ωB97X-D3(BJ) gives PtF6 + HI → PtF5I + HF (gas-phase protonolysis) a Pt-I bond length in the first product (bond formed by the reaction) of 2.60 angstrom, a Mayer bond order of the new Pt-I bond in the first product of 0.60, a Hirshfeld partial charge on the Pt atom of the first product of 0.81 e, a length of the newly formed H–F bond in the second product of 0.93 angstrom and a Mayer bond order of the second product's new hydrogen–fluorine bond of 0.97.